DFT results

r2SCAN+rVV10 run on borophosphosilicate glass (BPSG) with 3 B and 2 P atoms per 14 Si atoms (Si28B6P4O75 cell), reaction P-O + HCl → P-Cl + H-O of one molecule with one P-O bond, at one 1.56 Å bond picked as typical, with the attacked P bonded to 4 O, and the leaving O to 1 P and 1 Si at an angle of 147° to the bond, before the molecule comes (remark: the glass is a bond-switching model) finished: Bader charge of the attacked P = 3.77 e, Bader charge of the leaving O = -1.61 e